Q: What does r2SCAN+rVV10 give for the LaAlO3(110) [Pm-3m]/SrTa2O6(001) [Pnma] interface?
A: The work of separation per unit area is 2.37 J/m², the minimum distance across the interface d_min is 1.85 Å and the interfacial dipole shift is 0.28 eV.

Q: What does r2SCAN+rVV10 give for the YSi(111) [Cmcm]/HgCdTe2(100) [P-4m2] [zincblende (110)] interface (remark: this method failed a lab check: work of separation)?
A: The work of separation per unit area is 1.17 J/m².

Q: What does HSE06 + SOC give for the AlGaN (Al fraction 0.0625)/AlN heterojunction, strained to GaN (0001)?
A: The CBO (AlN − Al0.0625Ga0.9375N) is 1.281 eV, the calculated energy gap of Al0.0625Ga0.9375N is 3.346 eV and the calculated energy gap of AlN is 5.080 eV.

Task: estimate the r2SCAN+rVV10 result for the Cu(111)–LiF(110) interface.
Answer: separation between the metal and substrate slabs 2.38 Å

Q: What does r2SCAN+rVV10 give for the Rh(001)–diamond-structured C(111) interface?
A: The separation between the metal and substrate slabs is 1.96 Å.

Q: What does r2SCAN with HSE06 band edges give for a Hf/AlP(110) Schottky contact (remark: this method failed a lab check: a barrier's change between two contacts on one III–V crystal; this method failed a lab check: a barrier's change between two nitrides or other such compounds on Si or Ge)?
A: The Schottky barrier Φn is 0.41 eV and the Schottky barrier Φp is 1.85 eV.

Task: estimate the r2SCAN result for a ScNi2/6H-SiC(0001) Schottky contact.
Answer: interface energy per unit area 1.15 J/m²

Task: estimate the r2SCAN+rVV10 with HSE06 band edges result for the Os(0001)–YF3(111) interface.
Answer: Schottky barrier Φn 4.36 eV

Task: estimate the r2SCAN+rVV10 result for Tl(0001) on In2O3(110) (bixbyite structure).
Answer: separation between the metal and substrate slabs 2.39 Å

Task: estimate the r2SCAN with HSE06 band edges result for a ScGe/Si(111) Schottky contact.
Answer: Schottky barrier Φn 0.25 eV and Schottky barrier Φp 0.87 eV

Task: estimate the r2SCAN result for an a-Y0.7Zr0.3O1.65/Si gate stack (remark: a learned potential made the glass; this method failed its lab check).
Answer: volumetric mass density of the gate dielectric 5.085 g/cm^3 and insulator's high-frequency relative permittivity ε∞ 3.978

Q: What does r2SCAN with hybrid band edges give for amorphous Al0.8B0.2O1.5 on GaN (remark: a learned potential made the glass)?
A: The valence-band offset ΔEv (barrier for holes) is 1.373 eV.

Q: What does r2SCAN+rVV10 give for the Fe3Al2Si4(001) [Cmcm]/BiSe2(10-1) [C2/m] interface (remark: this method failed a lab check: work of separation)?
A: The work of separation per unit area is 2.23 J/m².

Task: estimate the r2SCAN+rVV10 with HSE06 band edges result for the MgPSe3/BiOI vdW heterojunction (remark: this method failed a lab check: barrier for holes).
Answer: VBO (BiOI − MgPSe3) -0.197 eV

Task: estimate the r2SCAN+rVV10 result for F-43m BAs(111)A on F-43m BeS(111)B, fit 2.
Answer: work of separation per unit interface area 2.70 J/m², closest atomic contact across the interface 1.99 Å and potential step due to the interface dipole 0.77 eV

Q: What does r2SCAN give for a W5Si3/Si(111) Schottky contact, with Te segregated at the interface?
A: The interface energy per unit area is 1.52 J/m².